| Crystal | System | Theory | Result |
|---|---|---|---|
| transition state of the gas-phase protolysis MoH2Cp2 + (CH3)3CNH2 → MoH((CH3)3CNH)Cp2 + H2 | singlet path | ωB97X-D3(BJ) | distance between the Mo and H atoms of the bond being broken 2.51 Å; bond order (Mayer) of the Mo–H bond undergoing cleavage 0.81; distance between the H and N atoms of the bond being broken 1.05 Å; bond order (Mayer) of the H–N bond undergoing cleavage 0.85; bond-forming Mo···N distance 2.23 Å; forming-bond Mo-N Mayer BO 0.43 |
| gas-phase protolysis MoH(CH3O)Cp2 + CH3OH → Mo(CH3O)2Cp2 + H2 | - | ωB97X-D3(BJ) | r(Mo–H) of the reacting bond in the first reactant 1.66 Å; Mayer bond order of the first reactant's reacting molybdenum–hydrogen bond 0.84; Hirshfeld charge of Mo in the first reactant 0.49 e; length of the reacting H–O bond in the second reactant 0.96 Å; Mayer bond order (MBO) of the reactive H–O bond in the second reactant 0.98 |